DFT results

α-cristobalite SiO2(101) with 2.4 OSiMe3 and 2.4 OH per nm², O atom (in O4Ru; bonded to Ru, and to Si of the surface) of reacted RuO4 (turned into CH3O4Ru (with CH3 from the slab, on Si)), coverage 0.61 per nm² | HSE06 ΔSCF on r2SCAN+rVV10 geometries (remark: its lab check passed, but had no case like this; one of several forms of this termination; other products may be lower) | core-level O 1s binding energy (from the vacuum level of the adsorbate-free surface, calibrated to one measured line) 536.45 eV | core-level O 1s binding-energy shift (relative to the substrate's own line) -0.78 eV
a free-standing (011) film of 8 cation layers cut from polar orthorhombic (Pca21) Hf0.5Zr0.5O2, polar axis c, Hf and Zr in alternate planes, 1×2 cell, with 3 × (F⁻ added on the positive face and O replaced by F on the negative face) per 75 Å² cell | r2SCAN+rVV10 (remark: not checked against measurements) | mean bond length of F bound to 1 cation (at the polarization's positive face) 1.92 Å | mean Bader charge of F bound to 1 cation (at the polarization's positive face) -0.71 e | mean bond length of F bound to 2 cations (at the polarization's positive face) 2.18 Å | mean Bader charge of F bound to 2 cations (at the polarization's positive face) -0.78 e | mean bond length of O bound to 2 cations (at the polarization's positive face) 2.00 Å | mean Bader charge of O bound to 2 cations (at the polarization's positive face) -1.27 e
thermal ALD of Ir on Ir(111) from Ir(CH2CHCH2)3, then O3, then H2, doses: 10 Pa for 2 s then 100 Pa for 10 s then 100 Pa for 10 s, with 5 s purges | a mean-field microkinetic model on optB88-vdW//rev-vdW-DF2 (worse than guessing on published processes) (remark: this model missed its lab check; the precursor already loosens a ligand as it lands; the model has no sink for the precursor's carbon, so any that stays limits growth; no growth of Ir; that may be false, as this functional puts deposition too far uphill; the outcome rests on a by-product's vapour pressure, which is very unsure) | net Ir growth per cycle (400 °C) -0.12 atoms/nm²
mono-H-terminated Si(100)-(2×1) (one H bonded to each dimer atom), etch step F2(g) → F (on a further Si) + F (on its neighbour Si), with the surface's Si-Si and Si-Si parted (the first reaction of F2 near the Si-Si back bond of (*Si)2(*SiH)SiH), in-plane supercell area: 1.18 nm2 | RPBE//r2SCAN+rVV10 (remark: not checked against measurements) | reaction energy (from the separated reactants to the product) -5.22 eV
the gas-phase dissociation ZrClBr3 → ZrBr3 + Cl | PBE0-D3(BJ)//ωB97X-D3(BJ) (remark: not checked against measurements) | bond dissociation energy at 0 K 4.85 eV
wurtzite GaN with Sc on 50% of the cation sites, (0001) film at -1% biaxial strain, one quasi-random Ga24Sc24N48 cell | r2SCAN+rVV10 (remark: not checked against measurements) | longitudinal sound speed along c at open circuit 6.75 km/s
surface step Rh(CH2CHCH2)* + O* → Rh(CH2CHCH)* + OH* on the (211) face of rhodium | optB88-vdW//rev-vdW-DF2 (remark: the same calculation in rev-vdW-DF2 missed its lab check) | activation barrier from the separately adsorbed reactants 1.25 eV
rutile GeO2, silicon–vacancy complex (SiGe–VGe), charge -4, C1 but nearly Cs symmetry, atom: the defect's Si, with 6 O as neighbours | DFT-r2SCAN | single-atom (Einstein) wavenumber (stiffest axis, with all other atoms held) 552 cm-1 | single-atom (Einstein) wavenumber (middle axis, with all other atoms held) 517 cm-1 | single-atom (Einstein) wavenumber (softest axis, with all other atoms held) 454 cm-1
the aqueous reaction HF + Sc(OH)2(OScF(OH)(H2O))(H2O) → ScF2(OH)(H2O) + Sc(OH)3(H2O), undissociated molecules at 1 mol/L in pure water, no explicit solvent | DLPNO-CCSD(T)/CBS//B3LYP-D4 plus ωB97M-V/SMD solvation (remark: checked against only a few measurements; the continuum hydrates HF too weakly) | Gibbs energy of reaction at 25 °C -27.7 kJ/mol
gaseous BCl(OH)2⁺, doublet, cation of: chlorodihydroxyborane | ωB97X-D3(BJ) | zero-point energy 0.897 eV | lowest harmonic wavenumber 200 cm-1 | highest harmonic wavenumber 3836 cm-1
isolated neutral Nb–Au atom pair, lowest electronic state found, head-on collision, vs. center-of-mass energy | scalar-relativistic Hartree-Fock (remark: not checked against measurements) | distance of closest approach (at 1000 eV) 0.731 Å | distance of closest approach (at 3000 eV) 0.533 Å
gas-phase reaction Si(CH3)3(N(C(CH3)(NCH3))(CH3)) → Si(CH3)3(NC(CH3)(NCH3)) + CH3 | CCSD(T)//PBE0-D3(BJ) (remark: not checked against measurements; a species has a lower, rearranged form) | reaction enthalpy at 298 K 334.7 kJ/mol
NiO adsorbed on the Ni(111) surface | r2SCAN+rVV10//rev-vdW-DF2 (remark: the same calculation in rev-vdW-DF2 missed its lab check on binding energies) | harmonic free energy of adsorption at 10 Pa (200 °C) -3.32 eV | harmonic free energy of adsorption at 10 Pa (300 °C) -3.06 eV | harmonic free energy of adsorption at 10 Pa (400 °C) -2.81 eV
F-43m GaAs with [C_Ga] = 1.4×10²¹ cm⁻³ (6.25% of Ga sites), neutral dopants on a regular lattice, r2SCAN cell of the dopant-free crystal, SOC off | LAK on r2SCAN geometries (remark: not checked against measurements; its carriers are neither clearly free nor bound) | calculated mean energy of the majority-spin impurity band in the gap (above the valence band edge) 1.20 eV | calculated bottom of the majority-spin impurity band in the gap (above the valence band edge) 0.51 eV | calculated top of the majority-spin impurity band in the gap (above the valence band edge) 1.38 eV | filling of the majority-spin impurity band in the gap 65 % | share on C of the majority-spin impurity band in the gap 18 % | share on C's neighbors of the majority-spin impurity band in the gap 34 %
aqueous-phase scission of the silicon–oxygen bond in Si(OH)F2-OSiH3 (a molecular model for SiO2) by the F⁻ ion, 3 extra explicit H2O, [etchant] = 1 M, associative alternative to the lowest pathway found | ωB97M-V/C-PCM//B3LYP-D4 (remark: this method missed its lab check; rough, as a constrained structure stands in for a saddle) | Gibbs energy barrier at 25 °C (largest rise from the reactants or any minimum reached first) 82.1 kJ/mol
reaction ZrH2F2(g) + e⁻ → ZrHF2⁻(g) + H(g) | B2GP-PLYP-D3(BJ)//ωB97X-D3(BJ) (remark: not checked against measurements) | thermochemical threshold energy at 0 K 2.25 eV
a-GaZnO (Ga:Zn = 1:2), Zn atom (neighbours O at 1.93, 2.07, 2.10 and 2.20 Å; nearest metal Ga at 2.86 Å; 1.91 Å from the defect) at an O vacancy (charge +1; the missing O was bonded to 2 Ga and 1 Zn; nearest metals Ga at 1.7 Å, Zn at 1.9 Å, Zn at 2.5 Å, Ga at 3.2 Å and Zn at 3.6 Å) | HSE06 on r2SCAN geometries (remark: a learned potential made the glass; this form is never the stable one in HSE06) | net s spin on the atom (in its PAW sphere) 0.024 electrons | net p spin on the atom (in its PAW sphere) 0.032 electrons | net d spin on the atom (in its PAW sphere) 0.015 electrons
gallium-doped Hf0.5Zr0.5O2, monoclinic P21/c polymorph, 6.25% cation-site substitution, 1.56% of O sites vacant as compensation, coherent with the (111) plane of the polar phase at +2% biaxial strain, in its own most stable orientation, one SQS supercell (Hf15Zr15Ga2O63) | HSE06 on r2SCAN+rVV10 geometries (remark: not checked against measurements) | energy relative to the polar Pca21 film 5.8 meV per formula unit
BH + Cl⁻ channel of DEA to gaseous BHCl | r2SCAN-D4//ωB97X-D3(BJ) (remark: not checked against measurements) | thermochemical threshold energy at 0 K 1.40 eV
amorphous In-Ga-Zn-O (In:Ga:Zn = 1:4:1), Ga atom (neighbours O at 1.83, 1.83, 1.84 and 1.87 Å; nearest metal Ga at 3.00 Å; 4.42 Å from the defect) at an O vacancy (charge +1; the missing O was bonded to 1 In and 2 Ga; nearest metals In at 1.2 Å, Ga at 2.6 Å, Ga at 3.1 Å, Ga at 3.3 Å and Zn at 3.4 Å) | DFT-r2SCAN (remark: a learned potential made the glass; this form is never the stable one in HSE06) | net s spin on the atom (in its PAW sphere) 0.001 electrons | net p spin on the atom (in its PAW sphere) 0.001 electrons | net d spin on the atom (in its PAW sphere) 0.000 electrons
otherwise clean AlN(10-10) surface, reaction H* + H* → H2(g) (recombinative desorption) at two bonded surface atoms (Al-H and N-H), 1.23 nm² simulation cell | HSE06-D3(BJ)//r2SCAN+rVV10 (remark: not checked against measurements) | reaction energy (to the separated products) 1.82 eV | reaction energy (to the adsorbed products, before desorption) 1.50 eV | desorption energy of the gaseous product 0.31 eV
initially bare NiAl(110), after adsorbing 8.7 F per nm², reaction HF(g) → F(surface) + 1/2 H2(g), 0.92 nm² cell | r2SCAN+rVV10 (remark: this method missed its lab check; a rebuilt layer, which a real surface needn't reach) | mean reaction energy (from zero up to this coverage) -1.55 eV
F2 on a Ge(100)-(2×1) slab whose dimer atoms each carry one Cl, coverage 0.78 per nm², reacted: split into 2 × F (on Ge), 1 F-F bond opened | RPBE-D3//r2SCAN+rVV10 (remark: not checked against measurements; other products may be lower) | reactive adsorption energy from the gas (negative if exothermic) -5.72 eV
vapor-phase SnF(OH)2 splitting into neutral SnF(OH) and OH fragments | CCSD(T)//ωB97X-D3(BJ) (remark: not checked against measurements) | bond dissociation energy at 0 K 1.66 eV
gaseous GeCl(NCMe), name: (acetonitrile)chlorogermanium | ωB97M-V//ωB97X-D3(BJ) (remark: not checked against measurements) | adiabatic electron affinity (the anion is in loosely held pieces) 1.24 eV
gas-phase dissociative electron attachment e⁻ + TiMeCl → TiMe + Cl⁻ | ωB97M-V//ωB97X-D3(BJ) (remark: not checked against measurements) | thermochemical threshold energy at 0 K 1.39 eV
rs-Al0.75Sc0.25N with 18.8% Ti and 6.25% charge-compensating vacancies on the cation sites, zero pressure, one Al24Sc12Ti9N48 SQS | DFT-PBEsol (remark: not checked against measurements) | lattice constant a 4.208 Å
interstitial O in amorphous In2O3, charge -1, with O bonded to In at 2.14 Å, In at 2.16 Å, In at 2.30 Å | DFT-r2SCAN (remark: a learned potential made the glass) | Bader charge of that O -0.99 e
cubic ZrN (Fm-3m) | PBEsol on rescaled r2SCAN geometries | energy of formation -1.94 eV per atom [observed: formation enthalpy -365.3 kJ/mol (fcc metal lattice, 298 K)]
gas-phase dissociative electron attachment e⁻ + InMe2(iBu) → InMe2 + iBu⁻ | r2SCAN-D4//ωB97X-D3(BJ) (remark: not checked against measurements) | thermochemical threshold energy at 0 K 2.37 eV
gas-phase dissociative electron attachment e⁻ + ZnMe(StBu) → Zn(StBu) + CH3⁻ | r2SCAN-D4//ωB97X-D3(BJ) (remark: not checked against measurements) | thermochemical threshold energy at 0 K 3.03 eV
ZnO (wurtzite), Na content 8.33% and Al content 8.33% of cation sites, zero stress, one Zn40Na4Al4O48 special quasirandom structure (SQS), single-domain | r2SCAN+rVV10 (remark: this method missed its lab check) | piezoelectric constant d33 14.6 pm/V | piezoelectric constant d31 -6.8 pm/V | piezoelectric constant d15 -13.5 pm/V | piezoelectric constant d33,f of a clamped film (along c) 7.05 pm/V